DFT results

RPBE on r²SCAN geometries predicts that the recoil ejection of Ge from the surface of clean Ge(100)-p(2×2) buckled-dimer surface after addition of 1.6 O atoms per nm² (Ge kicked along the outward surface normal, bonded to the surface by 3 Ge-Ge and 2 Ge-O bonds, 0.82 Å beneath the topmost atom, 1.28 nm² supercell, T = 0 K) (remark: the same calculation in r2SCAN missed its lab check on differences between elements' cohesive energies) has an E_removal (neutral Ge to infinite separation, unrelaxed) of 6.43 eV. HSE06 on r²SCAN geometries predicts that the recoil ejection of H from the surface of Si(110), with one H on each top Si atom, then modified (added HCl: 1.6 per nm²) (kick along the outward normal to the H atom, which has 1 H-Si bond to the surface and lies 1.12 Å below the highest atom, 1.25 nm² cell at 0 K) (remark: the same calculation in r2SCAN missed its lab check on differences between elements' cohesive energies) has an E_removal (neutral H to infinite separation, unrelaxed) of 3.67 eV. r²SCAN+rVV10 on r²SCAN geometries predicts that the recoil ejection of Al from the surface of O/Al(110) at a coverage of 6.7 atoms/nm² (Al kicked along the outward surface normal, bonded to the surface by 7 Al-Al and 4 Al-O bonds, 1.75 Å beneath the topmost atom, 0.90 nm² supercell, T = 0 K) (remark: the same calculation in r2SCAN missed its lab check on differences between elements' cohesive energies) has an E_removal (neutral Al to infinite separation, unrelaxed) of 9.20 eV. PBEsol on r²SCAN geometries predicts that the recoil ejection of Cl from the surface of rearranged amorphous SiO2 with free OH, then modified by adding 0.7 HCl per nm² (PKA: Cl with 1 Cl–Si bond to the surface, depth from topmost atom: 0.33 Å, direction: outward normal, cell: 1.45 nm², temperature: 0 K) (remark: not checked against measurements; a learned potential made the glass) has an E_removal (neutral Cl to infinite separation, unrelaxed) of 5.28 eV. r²SCAN gives the recoil ejection of AlF2 from the surface of fluorinated α-phase Al2O3(0001), 5.1 terminal and 5.1 bridging fluorine atoms per square nanometre (outward normal recoil on the AlF2 moiety as a whole, bridging ligands shared with neighbours included, surface coordination 2 Al-O/2 F-Al, Al 1.61 Å down from the highest atom, 1.37 nm² surface cell, 0 K) (remark: not checked against measurements) a frozen-fragment dissociation energy for loss of neutral AlF2 of 10.96 eV. HSE06 on r²SCAN geometries predicts that the recoil ejection of AsCl from the surface of Cl-modified GaAs(110) (1.5 Cl nm⁻² added to the bare surface) (center-of-mass impulse on AsCl along the outward normal, with its As atom 1.99 Å below the highest atom and 3 As-Ga bonds to the substrate, cell area 1.35 nm², T = 0 K) (remark: not checked against measurements) has a frozen-fragment dissociation energy for loss of neutral AsCl of 4.52 eV. RPBE on r²SCAN geometries predicts that the recoil ejection of HfCl4 from the surface of amorphous HfO2 with 6.7 OH per nm², then modified (OH replaced by Cl: 6.7 per nm²) (kick along the outward normal to the group HfCl4 as a whole with ligands that it shared with its neighbours, which has 2 Hf-O and 4 Cl-Hf bonds to the surface and whose Hf lies 2.37 Å below the highest atom, 1.19 nm² cell at 0 K) (remark: not checked against measurements; a learned potential made the glass) has a frozen-fragment dissociation energy for loss of neutral HfCl4 of 10.29 eV. r²SCAN predicts that the recoil ejection of SiO2(OH)2 from the surface of Si0.5Ge0.5(100) (2×1), H-capped on every dimer atom, with 13.1 nm⁻² of extra O added (kick along the outward normal to the group SiO2(OH)2 as a whole with ligands that it shared with its neighbours, which has 1 O-Ge and 1 O-Si bonds to the surface and whose Si lies 1.80 Å below the highest atom, 1.22 nm² cell at 0 K) (remark: not checked against measurements) has a frozen-fragment dissociation energy for loss of neutral SiO2(OH)2 of 10.28 eV. r²SCAN gives the recoil ejection of O from the surface of fluorinated m-ZrO2(001) (7.5 bridging F nm⁻²) (O recoil perpendicular to and away from the surface, site 1.75 Å below the outermost atom, 3 O–Zr surface bonds, cell area 1.07 nm², 0 K) (remark: not checked against measurements) an E_removal (neutral O to infinite separation, unrelaxed) of 9.64 eV.